formula & space group & theory & nearest neighbours (Er–I) [Å] & nearest neighbours (K–I) [Å] & nearest neighbours (In–I) [Å] \\
\hline
KErIn$_2$I$_6$ & #146 & r2SCAN+rVV10 & 2.98 & 3.38 & 3.43 \\